{"compound": "As replacing Si near the interface of Si4O5N2 on Si(001)", "system": "1.6 Å into the amorphous Si4O5N2 from interface 2, at a site bonded to 1 N + 3 O, Fermi level at the VBM of Si, against grey As and Si", "method": "HSE06", "remark": "one site in one model; includes a wider rearrangement of the stack; not checked against measurements", "defect formation energy in charge state 0 [eV]": 4.75, "defect formation energy in charge state -1 [eV]": 5.86}
{"compound": "single F-for-O substitution in a low-density model of amorphous InGaZnO4 at 5.24 g/cm³", "system": "relative to half a molecule each of F2 and O2, electron chemical potential at the CBM, O site with original nearest neighbours Ga at 1.86, 1.90 Å and Zn at 2.03, 2.27 Å", "method": "r²SCAN", "remark": "a learned potential made the glass; not checked against measurements; one site in one model; includes a lasting rearrangement of the glass", "formation energy in charge state +1 [eV]": -0.43}
{"compound": "Cu(CF2C(O)CHC(CF3)O)(hfac) adsorbed on Al/Cu-terminated η2-CuAl(001) (axes b < c < a)", "system": "hfac: hexafluoroacetylacetonate", "method": "optB88-vdW//rev-vdW-DF2", "remark": "the same calculation in rev-vdW-DF2 missed its lab check; some starts fell apart, so it may be short-lived", "formation energy E_f with respect to solid copper and gaseous H2O, CH4, HF and H2 [eV]": 13.86}
{"compound": "CH3C(C)(CH3)NH2 adsorbate on W(110)", "method": "r2SCAN+rVV10//rev-vdW-DF2", "remark": "the same calculation in rev-vdW-DF2 missed its lab check", "ΔE_f (vs. CH4(g), NH3(g), H2(g)) [eV]": 1.39}
{"compound": "Ir(cod)Cp adsorbed on Ir(211) precovered with 7.7 CO per nm²", "system": "1.82 nm² cell, cod: 1,5-cyclooctadiene", "method": "r2SCAN+rVV10//rev-vdW-DF2", "remark": "the same calculation in rev-vdW-DF2 missed its lab check on clean surfaces", "formation energy (against Ir(cod)Cp(g)) [eV]": -2.08}
{"compound": "substitutional carbon defect (C_Si) near the SiO2-on-SiC interface (4H polytype, (1-100) plane)", "system": "5.8 Å into the amorphous SiO2 from interface 1, at a site bonded to 4 O, Fermi level at the VBM of 4H-SiC, against graphite and Si", "method": "r²SCAN", "remark": "one site in one model; its depth differs with its charge; not checked against measurements", "defect formation energy in charge state +1 [eV]": 7.98, "defect formation energy in charge state -1 [eV]": 11.16}
{"compound": "CO-precovered Mo(110) (12.5 CO per nm²) with adsorbed CH3O", "system": "in-plane cell area 1.12 nm²", "method": "r2SCAN+rVV10//rev-vdW-DF2", "remark": "the same calculation in rev-vdW-DF2 missed its lab check on clean surfaces", "ΔE_f (vs. CH4(g), H2O(g), H2(g)) [eV]": -0.15, "change in adsorption energy relative to the clean surface (positive = weaker binding) [eV]": 0.42}
{"compound": "Al(CH3O)Cl adsorbed on the ZrAl3(110) surface, D0₂₃ structure, Al-terminated", "method": "r2SCAN+rVV10//rev-vdW-DF2", "remark": "the same calculation in rev-vdW-DF2 missed its lab check", "formation energy E_f with respect to solid aluminum and gaseous CH4, H2O, HCl and H2 [eV]": -2.51}